First-principles data

crystal, space group, case, method, remark, result
Cs3NbO4, Imm2, -0.75% isotropic strain within the (001) plane, HSE06 hybrid DFT, -, computed lowest direct band-gap energy E_dir 4.789 eV; strain-induced change in total energy 0.551 meV per atom; half-trace of the in-plane stress tensor (compression negative) -0.320 GPa
CuCrTe2, Cm, -, r2SCAN meta-GGA, not the ground state, ρ_calc 6.461 g/cm³; ⟨d_NN⟩ 2.585 Å; a 7.010 Å; unit-cell edge length b 4.071 Å; length of lattice vector c 7.085 Å; cell angle beta (conventional cell) 109.5 °
MoPtB2, Pnma, at the lattice parameters of MoNiB2, DFT (PBEsol), -, electronic DOS in a window of about ±0.4 eV centered on the Fermi energy 0.235 states/eV per atom
Al2GaS3, C2/m, -, HSE06+D3, -, volume 22.5 Å^3/atom